Computed values

compound & space group & functional & remark & E$_{form}$ [eV per atom] \\
\hline
orthorhombic W$_{2}$PdNi & Pmmm, no. 47 & RPBE & doubtful: it includes the strain energy of another functional's geometry & 0.13 \\
orthorhombic LuCrB$_{4}$ & Pbam, no. 55 & PBE & - & -0.71 \\